Computed values

* LuLaO2 (space group R-3m), (11-20) surface, 10.1 Å film: WC mean density of states in a window of roughly ±0.2 eV centred on EF 0.442 states/eV per atom
* Sc4Ir2Rh (space group R-3m), (0001) surface, 21.9 Å film: r2SCAN+D3(BJ)-ATM+SOC γ_surf 1.35 J/m2